{"compound": "ScPS", "space_group": "Pnma", "method": "DFT (r2SCAN)", "electronic DOS at the Fermi energy [per eV per atom]": 0.043}
{"compound": "Ba2MgRuO6", "space_group": "Fm-3m", "method": "DFT (r2SCAN)", "electronic DOS at the Fermi energy [per eV per atom]": 0.56}
{"compound": "FePd8Al2", "space_group": "C2/m", "method": "DFT (r2SCAN)", "electronic DOS at the Fermi energy [per eV per atom]": 0.46}
{"compound": "MgMnB4", "space_group": "P6/mmm", "method": "DFT (r2SCAN)", "electronic DOS at the Fermi energy [per eV per atom]": 0.27}
{"compound": "FePt2", "space_group": "C2/m", "method": "DFT (r2SCAN)", "electronic DOS at the Fermi energy [per eV per atom]": 0.71}
{"compound": "Ti6Fe5Ir", "space_group": "Immm", "method": "DFT (r2SCAN)", "electronic DOS at the Fermi energy [per eV per atom]": 0.45}
{"compound": "Ag5Au2Al", "space_group": "Pbam", "method": "DFT (r2SCAN)", "electronic DOS at the Fermi energy [per eV per atom]": 0.25}
{"compound": "Y3Pd2PtSn3", "space_group": "P-62m", "method": "DFT (r2SCAN)", "electronic DOS at the Fermi energy [per eV per atom]": 0.33}
{"compound": "Nb14VPt", "space_group": "P4/mmm", "method": "DFT (r2SCAN)", "electronic DOS at the Fermi energy [per eV per atom]": 0.89}
{"compound": "CoRhIr2", "space_group": "I4/mmm", "method": "DFT (r2SCAN)", "electronic DOS at the Fermi energy [per eV per atom]": 0.68}
{"compound": "ScZrAg2", "space_group": "P4mm", "method": "DFT (r2SCAN)", "electronic DOS at the Fermi energy [per eV per atom]": 0.82}
{"compound": "SmCr2Si2", "space_group": "I4/mmm", "method": "DFT (r2SCAN)", "electronic DOS at the Fermi energy [per eV per atom]": 0.42}
{"compound": "Ca2RuGa3", "space_group": "P6_3/mmc", "method": "DFT (r2SCAN)", "electronic DOS at the Fermi energy [per eV per atom]": 0.54}
{"compound": "LaMg4Pd2", "space_group": "P4_2/mnm", "method": "DFT (r2SCAN)", "electronic DOS at the Fermi energy [per eV per atom]": 0.50}
{"compound": "Zr2Pt9Ge", "space_group": "P4/mmm", "method": "DFT (r2SCAN)", "electronic DOS at the Fermi energy [per eV per atom]": 0.22}
{"compound": "Sr2IrZn3", "space_group": "Fmmm", "method": "DFT (r2SCAN)", "electronic DOS at the Fermi energy [per eV per atom]": 0.60}
{"compound": "CaIn6Sn", "space_group": "P4/mmm", "method": "DFT (r2SCAN)", "electronic DOS at the Fermi energy [per eV per atom]": 0.45}
{"compound": "CrAl5", "space_group": "P6322", "method": "DFT (r2SCAN)", "electronic DOS at the Fermi energy [per eV per atom]": 0.33}
{"compound": "Ba2LaPt", "space_group": "P4/nmm", "method": "DFT (r2SCAN)", "electronic DOS at the Fermi energy [per eV per atom]": 0.55}
{"compound": "Ba3YPd2O9", "space_group": "P-3m1", "method": "DFT (r2SCAN)", "electronic DOS at the Fermi energy [per eV per atom]": 0.55}
{"compound": "MgCo5Al4", "space_group": "P4/mmm", "method": "DFT (r2SCAN)", "electronic DOS at the Fermi energy [per eV per atom]": 0.23}
{"compound": "ZrAgAuIn", "space_group": "F-43m", "method": "DFT (r2SCAN)", "electronic DOS at the Fermi energy [per eV per atom]": 0.36}
{"compound": "NaCl-type thulium monosulfide", "method": "DFT (r2SCAN)", "electronic DOS at the Fermi energy [per eV per atom]": 0.41}
{"compound": "CoRh2", "space_group": "P4/nmm", "method": "DFT (r2SCAN)", "electronic DOS at the Fermi energy [per eV per atom]": 1.12}
{"compound": "LiCe4Ge4", "space_group": "Pnma", "method": "DFT (r2SCAN)", "electronic DOS at the Fermi energy [per eV per atom]": 0.40}
{"compound": "Cu3InSe4", "space_group": "I-42m", "method": "DFT (r2SCAN)", "electronic DOS at the Fermi energy [per eV per atom]": 0.72}
{"compound": "Hf6NiSn2", "space_group": "P-62m", "method": "DFT (r2SCAN)", "electronic DOS at the Fermi energy [per eV per atom]": 0.63}
{"compound": "Eu5Re2O12", "space_group": "C2/m", "method": "DFT (r2SCAN)", "electronic DOS at the Fermi energy [per eV per atom]": 0.70}
{"compound": "Zr3Co2Si7", "space_group": "P2/m", "method": "DFT (r2SCAN)", "electronic DOS at the Fermi energy [per eV per atom]": 0.34}
{"compound": "Zr2Ru6B", "space_group": "Fm-3m", "method": "DFT (r2SCAN)", "electronic DOS at the Fermi energy [per eV per atom]": 0.98}
{"compound": "Fe2Pd8In", "space_group": "C2/m", "method": "DFT (r2SCAN)", "electronic DOS at the Fermi energy [per eV per atom]": 0.53}
{"compound": "Sr4Mg3Rh2", "space_group": "C2/m", "method": "DFT (r2SCAN)", "electronic DOS at the Fermi energy [per eV per atom]": 0.65}